{"formula": "NiCo2Se4", "sg": "C2/m", "xc": "GGA-PBEsol", "mean atomic volume [Å^3/atom]": 15.6}
{"formula": "Fe₂MnNi₂", "sg": "R3̄m", "case": "(0001) slab, d_slab = 4.0 Å", "xc": "GGA-PBEsol", "work function Φ [eV]": 3.81}